monoclinic SrCaCo4Ga3B (C2) by SCAN+rVV10 (remark: doubtful: it includes the strain energy of another functional's geometry) -> energy relative to the composition-weighted average of SrCaCo4Ga4 and SrCaCo4B4 in their F222 forms 10.86 meV atom⁻¹
SrCaCo4Ga2B2 (C2) by AM05 (remark: doubtful: it includes the strain energy of another functional's geometry) -> energy relative to the composition-weighted average of SrCaCo4Ga4 and SrCaCo4B4 in their F222 forms 109.5 meV atom⁻¹
monoclinic SrCaCo4GaB3 (C2) by DFT-PBEsol (remark: doubtful: the cell and its end members may not have kept one structure) -> energy relative to the composition-weighted average of SrCaCo4Ga4 and SrCaCo4B4 in their F222 forms 64.56 meV atom⁻¹